Calculated properties

At the DFT-HSE06 level, interstitial carbon complexed with substitutional germanium in Si-I (charge -1, spin 1/2, about Cs symmetry, nucleus: Si with 1 C at 1.80 Å and 3 Si at 2.32 to 2.44 Å, 2.72 Å from the atom with the most spin) (remark: the isotropic part lacks core polarization) shows a ²⁹Si A-tensor principal component of least magnitude of -47.7 MHz, a middle principal silicon-29 HFC value by magnitude of -48.0 MHz and a largest-magnitude principal component of A(²⁹Si) of -50.2 MHz.